(C4H6O2)(Cl2) [P-1] / r²SCAN+D4 / net spin moment: 0.00 μB per atom
VRu2Ir5 [Cmmm] / DFT-PBE / net spin moment: 0.00 μB per atom
Li$_{9}$MoO$_{32}$Tc$_{7}$ [Amm2, orthorhombic] / DFT (r2SCAN) / net spin moment: 0.00 μB per atom
Sr2Fe3O4Cl2 [I4/mmm] / DFT (r2SCAN) / net spin moment: 0.00 μB per atom
W6Fe7 [R-3m] / DFT-PBE / net spin moment: 0.17 μB per atom
Cu2IO6 [P2] / r²SCAN+rVV10 (remark: the magnetic order is undecided) / net spin moment: 0.00 μB per atom
ruthenium tetraphosphide (RuP$_{4}$) [C222$_{1}$, orthorhombic] / DFT (r2SCAN) / net spin moment: 0.00 μB per atom
Br$_{6}$Cl$_{14}$Cs$_{10}$Cu$_{9}$ [P$\bar{1}$, triclinic] / DFT (r2SCAN) (remark: the magnetic order is undecided) / net spin moment: 0.00 μB per atom
F$_{6}$In$_{2}$Zr [P4$_{2}$/m, tetragonal] / DFT-PBE / net spin moment: 0.00 μB per atom
CuLiMnS$_{2}$ [P2/m, monoclinic] / hybrid DFT (HSE06) / net spin moment: 0.00 μB per atom
stishovite (silica) / DFT-PBE / net spin moment: 0.00 μB per atom
AuF$_{3}$Fe$_{2}$ [Imm2, orthorhombic] / r²SCAN+U / net spin moment: 0.00 μB per atom
As$_{3}$CoHf$_{3}$Rh$_{2}$ [P3m1, trigonal] / DFT (r2SCAN) / net spin moment: 0.00 μB per atom
Au$_{2}$Ca [Fd$\bar{3}$m, cubic] / DFT-PBE / net spin moment: 0.00 μB per atom
manganese(II) bromide (MnBr$_{2}$) [Pna2$_{1}$, orthorhombic] / r²SCAN+U+rVV10 / net spin moment: 0.00 μB per atom
AuFHgS [P2$_{1}$/c, monoclinic] / r²SCAN+D4 / net spin moment: 0.00 μB per atom
Ba4PbBi3O12 [P4/m] / DFT (r2SCAN) / net spin moment: 0.00 μB per atom
P$_{2}$PmRu$_{2}$ [I4/mmm, tetragonal] / DFT (r2SCAN) (remark: 4f moments left out) / net spin moment: 0.00 μB per atom
F$_{6}$GeNaRb [F$\bar{4}$3m, cubic] / r²SCAN+rVV10 / net spin moment: 0.00 μB per atom
HgO$_{2}$Si [Fd$\bar{3}$m, cubic] / DFT (r2SCAN) / net spin moment: 0.00 μB per atom
titanium trisulfide (TiS$_{3}$) [P2$_{1}$/m, monoclinic] / r²SCAN+rVV10 / net spin moment: 0.00 μB per atom
CdZrF6 [R-3] / DFT (r2SCAN) / net spin moment: 0.00 μB per atom
CuCr2VO6 [R3] / DFT (r2SCAN) / net spin moment: 0.60 μB per atom
FLuS [R$\bar{3}$m, rhombohedral] / DFT (r2SCAN) / net spin moment: 0.00 μB per atom
Cs2CoVF6 [Pmma] / r²SCAN+U / net spin moment: 0.00 μB per atom
Na2AcAuO2 [P-3m1] / DFT (r2SCAN) / net spin moment: 0.00 μB per atom
As$_{3}$Cd$_{4}$Na [R$\bar{3}$m, rhombohedral] / DFT-PBE / net spin moment: 0.00 μB per atom
MgNiMn3O8 [Cm] / DFT-PBE / net spin moment: 0.54 μB per atom
Bi$_{2}$ClLaO$_{4}$ [C2/c, monoclinic] / DFT-PBE / net spin moment: 0.00 μB per atom
RbBi2F7 [Cm] / r²SCAN+rVV10 / net spin moment: 0.00 μB per atom
CsPaF6 [P63/mmc] / DFT (r2SCAN) / net spin moment: 0.00 μB per atom
lead fluoride (PbF$_{2}$) [P6$_{3}$/mmc, hexagonal] / r²SCANh / net spin moment: 0.00 μB per atom